Calculated properties

| Crystal | Theory | Remark | Log10 of the forward rate constant in s⁻¹ (200 °C, per site at unit coverages) | Log10 of the forward rate constant in s⁻¹ (300 °C, per site at unit coverages) | Log10 of the forward rate constant in s⁻¹ (400 °C, per site at unit coverages) | Log10 of the backward rate constant in s⁻¹ (300 °C, per site at unit coverages) |
|---|---|---|---|---|---|---|
| reaction C<sub>2</sub>H<sub>5</sub>* + O* → C<sub>2</sub>H<sub>4</sub>* + OH* on the Ir(100) surface | harmonic transition-state theory on RPBE//rev-vdW-DF2 | a lower path, on which other bonds change too, may exist | 3.3 | 4.7 | 5.8 | 1.4 |